{"formula": "SiO2-covered 4H-SiC(1-100)", "case": "C atom (bonded to 1 C at 1.46 Å and 3 Si at 1.89 to 1.91 Å; bonded to the added C; 0.3 Å into the 4H-SiC from the interface) at interstitial C (charge -1; spin moment 1 μB; 1.1 Å into the amorphous SiO2 from the interface) in a stack", "xc": "PBEsol ΔSCF on HSE06 geometries", "remark": "atoms' shifts narrowly missed their lab check; one small model of the interface; the mean of any spin-split line; includes a wider rearrangement of the stack; atoms move off their sites", "core-level C 1s binding-energy shift (relative to the mean line inside the 4H-SiC without the defect) [eV]": 0.40}